Simulation summary

amorphous SiO₂ with a methylated surface, used as a model of SiOCH, having 2.8 Si-CH₃ and 1.4 OH per square nanometer, reaction O-H* + PH2(tBu) → O-PH(tBu)* + H2 (PH2(tBu) = (tert-butyl)phosphine), 1.45 nm² cell, gas at 10 Pa by transition-state theory on rev-vdW-DF2//r2SCAN+rVV10 (remark: this method missed its lab check on sticking probabilities; one patch of a glass that a learned potential made; the slab may have a lower form; with estimated vibrations) -> log10 of the net rate per site in s⁻¹, ignoring competing reactions (150 °C) -26.6, log10 of the net rate per site in s⁻¹, ignoring competing reactions (250 °C) -21.8, log10 of the net rate per site in s⁻¹, ignoring competing reactions (350 °C) -18.5, log10 of the net rate per site in s⁻¹, ignoring competing reactions (450 °C) -16.1
C₂H₄NO₂⁻ binding to [Ga(H₂O)₆]³⁺ in water to give [Ga(C₂H₄NO₂)(H₂O)₄]²⁺ with release of 2 H₂O, ligand, in any protonation state: acetohydroxamate by PBE0-D3(BJ)/SMD//B3LYP-D4 with no outer waters (remark: the same calculation in ωB97M-V/SMD missed its lab check; the method's mean absolute error on like measurements is 8.8 log units) -> log10 of the binding constant at 25 °C 26.7